DFT results

Task: estimate the r2SCAN+rVV10 result for a gain peak (mostly the N-C stretch of CH3 bonded to N) in the infrared difference spectrum (after less before, reacting groups only, field normal to the surface, 20 cm-1 line width) of the step O-H* + Hf(NEtMe)4 → O-Hf(NEtMe)3* + HNEtMe on low-cristobalite SiO2(101) (single-silanol coverage: 4.9 nm⁻²) (1.6 nm² cell) (remark: not checked against measurements; the product may have lower forms).
Answer: gain in integrated IR intensity per cell, taken as that of one line of matching height 14 km/mol

Task: estimate the HSE06-D3(BJ)//r2SCAN+rVV10 result for the reaction [C5H7O2]* + MoOF4 → F* + [C5H7O2]MoOF3 at a full inhibitor layer of acetylacetone (enol) (bound by Hacac + NH2* → C5H7O2* + NH3; 3.4 per nm²) on amorphous Si3N4 with 4.3 NH2 and 4.3 NH per 100 Å² of surface (1.16 nm² cell) (remark: not checked against measurements; its edge-sharing tetrahedra may be unusually reactive; one patch of a glass that a learned potential made; the slab has a lower form).
Answer: transition-state energy relative to the separated reactants 2.21 eV, ΔE‡ (from the adsorbed state) 3.44 eV, reaction energy from the separated reactants to the adsorbed products -0.65 eV and E(separated products) − E(separated reactants) -0.66 eV

Q: What does B2GP-PLYP-D3(BJ)//ωB97X-D3(BJ) give for gaseous Ti(NH2)4 (name: tetraamidotitanium) (remark: not checked against measurements; spin-contaminated)?
A: The vertical ionisation energy (VIE) is 8.93 eV.

Q: What does CCSD(T)//ωB97X-D3(BJ) give for the gas-phase dissociative electron attachment e⁻ + Si(O)Me2 → SiMe2⁻ + O (remark: not checked against measurements)?
A: The thermochemical threshold Eth(0 K) is 6.09 eV.

Q: What does r2SCAN+rVV10 give for the reaction B-N + HF → B-F + H-N of one molecule with one B-N bond in amorphous SiBCN containing 8 atomic percent hydrogen (modeled as Si28B24N54C8H10) (at one 1.46 Å bond picked as typical, with the attacked B bonded to 3 N, and the leaving N to 1 B and 2 Si at angles of 81° and 83° to the bond, at the transition state) (remark: the glass is a bond-switching model; the highest of 2 saddles; a higher saddle may lie on the way)?
A: The magnitude of the imaginary frequency with all other glass atoms fixed is 77 1/cm, the distance of the departing nitrogen atom from the attacked boron atom is 1.50 angstrom, the distance between the attacked B and the F of the molecule is 2.29 angstrom, the distance of the transferred hydrogen atom from the molecule's fluorine atom is 1.06 angstrom and the separation between the departing nitrogen and the hydrogen being transferred is 1.42 angstrom.

Q: What does r2SCAN-D4//ωB97M-V give for the gas-phase reaction AsH2(iPr) → AsH + C3H8 (remark: not checked against measurements; the products need a change of spin)?
A: The one-step enthalpy of the transition state relative to the reactants at 298 K is 194.2 kJ mol⁻¹.

Task: estimate the ωB97M-V//ωB97X-D3(BJ) result for the fragmentation of gaseous BFCl⁺ to BCl⁺ and a neutral F atom (remark: not checked against measurements).
Answer: 0 K dissociation energy 7.51 eV

Task: estimate the r2SCAN result for a-InGaZnO (In:Ga:Zn = 5:1:6) with one O atom replaced by F (at an O site originally bonded to Ga at 1.82 Å, In at 2.15 Å, In at 2.16 Å, Fermi level at the conduction band minimum, against ½F2 and ½O2) (remark: a learned potential made the glass; not checked against measurements; one site in one model; may include the glass's own relaxation).
Answer: energy of formation for charge state +1 -1.23 eV